First-principles data

* reaction NiCl2(g) + SiH2Cl2(g) → Ni(SiHCl2)Cl(g) + HCl(g): ωB97M-V//ωB97X-D3(BJ) (ωB97X-V for some structures) κ_Eckart (singlet path, highest TS, 100 °C) 1, κ_Eckart (singlet path, highest TS, 200 °C) 1, κ_Eckart (singlet path, highest TS, 300 °C) 1, κ_Eckart (singlet path, highest TS, 400 °C) 1
* gas-phase ligand exchange Ta((CH3)3CN)(N(CH3)2)3 + SiH2Cl2 → TaH((CH3)3CN)(N(CH3)2)2 + SiHCl2N(CH3)2: ωB97M-V//ωB97X-D3(BJ) Eckart tunneling coefficient of the highest-lying transition state at 100 °C 1, Eckart tunneling coefficient of the highest-lying transition state at 200 °C 1, Eckart tunneling coefficient of the highest-lying transition state at 300 °C 1, Eckart tunneling coefficient of the highest-lying transition state at 400 °C 1
* gas-phase formation of Si(CH3)4 and Al(CH3)2F from SiF(CH3)3 and Al(CH3)3 via ligand exchange: ωB97M-V//ωB97X-D3(BJ) Eckart tunneling coefficient of the highest-lying transition state at 100 °C 1, Eckart tunneling coefficient of the highest-lying transition state at 200 °C 1, Eckart tunneling coefficient of the highest-lying transition state at 300 °C 1, Eckart tunneling coefficient of the highest-lying transition state at 400 °C 1
* gas-phase reaction of IrCl(CO)3 with SiH2Cl2 giving the oxidative-addition product Ir(SiH2Cl)Cl2(CO)3: ωB97M-V//ωB97X-D3(BJ) Eckart tunneling coefficient of the highest-lying transition state at 100 °C 1, Eckart tunneling coefficient of the highest-lying transition state at 200 °C 1, Eckart tunneling coefficient of the highest-lying transition state at 300 °C 1, Eckart tunneling coefficient of the highest-lying transition state at 400 °C 1
* gas-phase reaction of Hf(N(CH3)2)4 with CH3 to form Hf(CH3NCH2)(N(CH3)2)3 and CH4: ωB97M-V//ωB97X-D3(BJ) Eckart tunneling coefficient of the highest-lying transition state at 100 °C 4.5, Eckart tunneling coefficient of the highest-lying transition state at 200 °C 2.4, Eckart tunneling coefficient of the highest-lying transition state at 300 °C 1.8, Eckart tunneling coefficient of the highest-lying transition state at 400 °C 1.5
* the gas-phase ligand exchange CoCl2 + SiH2Cl2 → CoHCl + SiHCl3: ωB97M-V//ωB97X-D3(BJ) Eckart tunneling coefficient of the highest-lying transition state at 100 °C 1, Eckart tunneling coefficient of the highest-lying transition state at 200 °C 1, Eckart tunneling coefficient of the highest-lying transition state at 300 °C 1, Eckart tunneling coefficient of the highest-lying transition state at 400 °C 1
* protolytic elimination of CH4 from Sn(CH3)3Cl + HCl to form Sn(CH3)2Cl2 in the gas phase: ωB97M-V//ωB97X-D3(BJ) Eckart tunneling coefficient of the highest-lying transition state at 100 °C 2.5, Eckart tunneling coefficient of the highest-lying transition state at 200 °C 1.7, Eckart tunneling coefficient of the highest-lying transition state at 300 °C 1.4, Eckart tunneling coefficient of the highest-lying transition state at 400 °C 1.3
* gas-phase protolysis TaH3Cp2 + PH3 → TaH2(PH2)Cp2 + H2: ωB97M-V//ωB97X-D3(BJ) Eckart tunneling coefficient of the highest-lying transition state at 100 °C 1.1, Eckart tunneling coefficient of the highest-lying transition state at 200 °C 1.1, Eckart tunneling coefficient of the highest-lying transition state at 300 °C 1.1, Eckart tunneling coefficient of the highest-lying transition state at 400 °C 1